{"formula": "InGaZnO₄ (IGZO)", "sg": "P2/m, No. 10", "case": "defect pair of a native oxygen interstitial and a native oxygen interstitial (Oᵢ–Oᵢ), with its cations ordered, net spin 0 μB at charge 0 and 1 μB at charge -1, in a metastable form at charge 0", "xc": "DFT-r2SCAN", "remark": "a lower electronic state was found; it has rearranged away from the named sites; one charge is never the lowest (negative U); the pair isn't bound at some charges; one vibration describes it poorly; from an extrapolated curve; such values missed their lab check", "HR factor, q = -1, starting at the q = 0 geometry": 100}
{"formula": "amorphous indium-zinc oxide (1:2 In:Zn)", "case": "Zn atom (neighbours O at 1.93, 1.95 and 1.98 Å; H at 1.87 Å; nearest metal Zn at 2.91 Å; 1.87 Å from the defect) at interstitial H (charge -1; as H on metal; nearest metals Zn at 1.9 Å, In at 1.9 Å, Zn at 1.9 Å, Zn at 3.2 Å and Zn at 3.2 Å)", "xc": "LAK ΔSCF on r²SCAN geometries", "remark": "not checked against measurements; a learned potential made the glass; usually not the lowest form at this charge; includes a lasting rearrangement of the glass; without the cell's charged background, about 0.2 eV higher per unit of positive charge", "XPS chemical shift ΔE_b of the Zn 2p level relative to its mean in the defect-free film [eV]": 0.23}
{"formula": "Mo", "sg": "Im-3m", "case": "B-N pair (interstitial B and interstitial N), 108-site supercell, 2.86 Å apart, sharing 2 host neighbours, B beside 6 Mo, N beside 6 Mo", "xc": "RPBE on rescaled r²SCAN geometries", "remark": "not checked against measurements; the interaction reaches far, so further shells and periodic images may matter", "binding energy of the complex (positive if association is favoured) [eV]": 0.351}
{"formula": "clean monoclinic HfO₂(1̄11) slab", "case": "surface O atom (bonded to 2 Hf, and to Hf of the adsorbate; 0.1 Å above the adsorbate-free surface's top heavy atom) beside intact adsorbed HfI4, coverage 0.76 per nm²", "xc": "r²SCAN on r²SCAN+rVV10 geometries", "Q_Bader of O (ground state) [e]": -1.28, "Bader charge on core-ionised O, counting the hole's positive charge [e]": -0.79}
{"formula": "MoP", "sg": "P-6m2", "case": "O trapped at a vacancy of Mo, O next to 2 Mo and 4 P", "xc": "DFT-r2SCAN", "O vibrational energy ħω (lowest of three modes, frozen host lattice) [meV]": 37, "O LVM energy (middle of 3 modes, fixed host) [meV]": 47, "highest vibrational mode energy ħω of O (host atoms fixed) [meV]": 62}
{"formula": "amorphous In-Ga-Zn oxide (In:Ga:Zn = 2:1:2)", "case": "In atom (neighbours O at 2.06, 2.06, 2.19 and 2.22 Å; H at 1.85 and 2.37 Å; nearest metal In at 3.12 Å; 1.85 Å from the defect) at an O vacancy holding two H (charge 0; as two H on metals; the missing O was bonded to 1 In, 1 Ga and 1 Zn; nearest metals Ga at 1.7 Å, Zn at 2.1 Å, In at 2.2 Å, Zn at 3.4 Å and Ga at 3.5 Å)", "xc": "HSE06 on r²SCAN geometries", "remark": "such values missed their lab check, which had only other elements; a learned potential made the glass", "quadrupole coupling constant C_Q of ¹¹⁵In [MHz]": 407, "electric-field-gradient (EFG) asymmetry η": 0.47}
{"formula": "baddeleyite (zirconia)", "case": "platinum on the zirconium site (PtZr), net spin 1 μB at charge -3 and 0 μB at charge -4, in a metastable form at charge -3", "xc": "DFT-r2SCAN", "remark": "it has rearranged away from the named sites; one charge is never the lowest (negative U); such energies were too low in their lab check", "vertical optical transition energy for electron ionization at q = -4 [eV]": 2.48}
{"formula": "coherently strained Al₀.₂₅Ga₀.₇₅N on GaN(0001)", "case": "Al atom (bonded to 3 N at 1.81 Å; 2.4 Å from the defect's centre; 3.4 Å into the Al0.25Ga0.75N from the interface at the N face (000-1) of GaN) at an N vacancy (charge +3; 4.1 Å into the Al0.25Ga0.75N from the interface at the N face (000-1) of GaN) in a stack", "xc": "r²SCAN ΔSCF on HSE06 geometries", "remark": "atoms' shifts narrowly missed their lab check; one small model of the interface; the alloy is an ordered stand-in; a final state kept from drawing electrons into an empty level; the frozen core made Al's shifts 12% off in test molecules", "Al 2p CLS vs. the same atom with the defect absent [eV]": 1.67}
{"formula": "Si-C bond breaking by NH₂O⁻ in the water-solvated Si(OH)₂F-CH₃ cluster model of a low-permittivity organosilicate", "case": "3 further explicit waters, etchant at 1 mol/L, associative path", "xc": "DLPNO-CCSD(T)/CBS//B3LYP-D4 plus ωB97M-V/SMD solvation", "remark": "this method missed its lab check", "ΔG of the product complex vs. separated reactants (25 °C) [kJ/mol]": -115.1}
{"formula": "Ta₂C (tantalum hemicarbide)", "sg": "P3̄m1, No. 164", "case": "vacancy-mediated beryllium diffusion, on Ta's site, paired with a vacancy of Ta", "xc": "optB86b-vdW on r²SCAN geometries", "remark": "not checked against measurements", "solute–vacancy binding enthalpy at 0 K (positive when the pair is bound) [eV]": 0.97}
{"formula": "Al₈SbAs₇", "sg": "F4̄3m, No. 216", "case": "chromium on the aluminum site (CrAl), an ordered alloy, on the 16e site with 3 As + 1 Sb neighbours at a mean 2.49 Å", "xc": "DD-RSH-CAM", "remark": "may be too deep; this method missed its lab check on levels", "zero-phonon line for electron capture in charge state 0 [eV]": 0.97, "E_rel (e⁻ capture at q = 0) [eV]": 0.15, "mean phonon energy ħω for electron capture at q = 0 [meV]": 33, "lower-bound Huang-Rhys factor for capture of an electron by the defect with charge 0": 4.4, "classical activation energy for non-radiative electron capture by a centre of charge 0 [eV]": 1.16, "luminescence band maximum for radiative capture of an electron by the defect with charge 0 [eV]": 0.83}
{"formula": "HfO₂/SiO₂ on Si₀.₅Ge₀.₅(001) pseudomorphically strained to Si", "case": "Si atom (bonded to 1 F at 1.61 Å, 2 Si at 2.37 to 2.44 Å and 1 Ge at 2.41 Å; bonded to the added F; 0.5 Å into the Si0.5Ge0.5 from the Si0.5Ge0.5/SiO2 interface at the channel's upper face) at a Si dangling bond (backed by two Si and one Ge) with added F (charge 0; 0.2 Å into the amorphous SiO2 from the Si0.5Ge0.5/SiO2 interface at the channel's upper face) in a stack", "xc": "HSE06 ΔSCF", "remark": "atoms' shifts narrowly missed their lab check; one small model of the interface; the alloy is an ordered stand-in; the frozen core made Si's shifts 12% too large in test molecules", "Si 2p CLS vs. the same atom with the defect absent [eV]": 1.01}
{"formula": "silicon-I", "case": "defect pair of a zinc substitutional and a selenium substitutional (ZnSi–SeSi), charge +1, spin 1/2, about Cs symmetry, nucleus: Si with 4 Si at 2.35 to 2.36 Å, 3.8 Å from the atom with the most spin, mean of 2 alike, the higher in isotropic coupling's size of 2 such", "xc": "DFT-HSE06", "remark": "probably depends on the cell's size; the isotropic part lacks core polarization", "isotropic HFCC of ²⁹Si [MHz]": -5.65, "A_dip(²⁹Si) (A∥ = A_iso + 2A_dip) [MHz]": -3.05}
{"formula": "Nb2N", "sg": "P-31m", "case": "Mn migration by the vacancy mechanism, on Nb's site, paired with a vacancy of Nb", "xc": "DFT-r2SCAN", "Q_Bader(Mn), lowest-energy state [e]": 0.62, "local magnetic moment on Mn in the most stable configuration [μ_B]": 3.39, "relaxation volume Ω_rel of the lowest-energy state [Å3]": -6.8, "d_min(Mn-N) in the lowest-energy configuration [Å]": 2.10}
{"formula": "outward diffusion of C at the stepped Ru(10-15) surface", "case": "1.0 C atoms/nm², from its most stable site 2.15 to 4.3 Å deep to that up to 2.15 Å deep", "xc": "rev-vdW-DF2", "remark": "this method missed its lab check", "effective barrier for the overall process, ZPE not included [eV]": 1.59, "ZPE correction to E_a [eV]": -0.01, "kinetic prefactor (300 °C) [s⁻¹]": 7.6e+12}
{"formula": "TiC(100) at zero adsorbate coverage", "case": "etch step CF4(g) → CF3 (near the surface, with no covalent bond to it) + F (on 1 Ti) (CF4 breaking its C-F bond), 1.21 nm² cell", "xc": "transition-state theory on rev-vdW-DF2//r²SCAN+rVV10", "remark": "not checked against measurements", "log10 of the reaction rate per free site (s⁻¹) from the gas at 1 Torr and 25 °C": -20.1, "log10 of the reaction rate per free site (s⁻¹) from the gas at 1 Torr and 250 °C": -9.8, "log10 of the reaction rate per free site (s⁻¹) from the gas at 1 Torr and 600 °C": -4.1, "log10 of the first-order rate constant in s⁻¹ for reaction of the adsorbed reactant at 25 °C": -12.5, "log10 of the first-order rate constant in s⁻¹ for reaction of the adsorbed reactant at 250 °C": -1.3}